DFT results

According to BEEF-vdW, rhombohedral Cd₂AuZn₃ (R-3m, #166) has a calculated band gap of 0.0 eV.
At the r²SCAN level, orthorhombic ZrIr₂Si (Cmcm, #63) shows a formation energy of -1.0 eV per atom.
At the HSE06 level, monoclinic K₄ThSe₄ (C2/m, #12) shows a bulk modulus of 19 GPa.
At the BEEF-vdW level, tetragonal W₂MoSi₂ (P4/mbm, #127) shows a formation energy of -0.1 eV per atom.